Task: estimate the DFT (r2SCAN) result for Mn4AsP3 (Pmm2).
Answer: energy of formation -0.50 eV/atom

Q: What does DFT (r2SCAN) give for FrRh5S8 (C2/m, monoclinic)?
A: The energy of formation is -0.69 eV/atom.

Task: estimate the DFT (r2SCAN) result for SrMg5 (P6/mmm, hexagonal).
Answer: energy of formation -0.05 eV/atom

Q: What does r²SCAN+rVV10 give for gadolinium oxynitrate (Aem2, orthorhombic)?
A: The energy of formation is -1.82 eV/atom.